Calculated properties

## Si(001)-(2×1):H surface with SB steps of the rebonded type, bare only at the reaction site, reaction NH3(g) → NH2* + H* (dissociative adsorption) at two neighbouring rebonded atoms at a step's foot (bare Si and bare Si), A = 4.73 nm² per surface cell
transition-state theory on HSE06-D3(BJ)//r2SCAN+rVV10 results
remark: r2SCAN+rVV10 missed its lab check on barriers
log10 k_ads→TS (k in s⁻¹) at 400 °C: 10.4
log10 k_ads→TS (k in s⁻¹) at 600 °C: 10.9
log10 k_ads→TS (k in s⁻¹) at 800 °C: 11.3
log10 k_ads→TS (k in s⁻¹) at 1000 °C: 11.5

## silanol-terminated SiO2(101) in the α-cristobalite structure, α_OH = 4.9 OH/nm² (single silanols only), reaction O-WCl4* + GeH4 → O-WHCl3* + GeH3Cl (ligand swap with a co-reactant; following O-H* + WCl5 → O-WCl4* + HCl; the grafted W is bonded to one O and one OH of the surface), A = 1.63 nm² per surface cell
transition-state theory on HSE06-D3(BJ)//r2SCAN+rVV10 with a ωB97M-V cluster correction results
remark: not checked against measurements
log10 k_ads→TS (k in s⁻¹) at 300 °C: 4.5
log10 k_ads→TS (k in s⁻¹) at 400 °C: 5.7

## otherwise bare Si(001)-(2×1), reaction SiH2Cl* → SiHCl* + H* (decomposition of an adsorbed fragment; the group's H moves to a surface Si atom that is three or more bonds from its site, and its Si atom bonds to a surface Si atom that is two bonds from its site) at the two atoms of one dimer (Ge-SiH2Cl and Ge-Cl), A = 2.36 nm² per surface cell
transition-state theory on r2SCAN+rVV10 results
remark: this method missed its lab check on barriers; a lower path may exist; other bonds change too
log k (base 10, s⁻¹), 400 °C: 1.1
log k (base 10, s⁻¹), 600 °C: 3.7
log k (base 10, s⁻¹), 800 °C: 5.3
log k (base 10, s⁻¹), 1000 °C: 6.4